Within PET-OMat-S+D3(BJ) (machine-learned potential), trigonal Hf2 N2 S1 (P-3m1, No. 164) (remark: without LO-TO splitting) is found to have an ω_max(Γ) of 625 cm-1.

Within LDA, tetragonal Cd1 Pb1 Se2 (P4mm, No. 99) is found to have a DOS near EF (about ±0.2 eV) of 0.170 states/eV per atom and an average vF of 5.901 10⁵ m/s.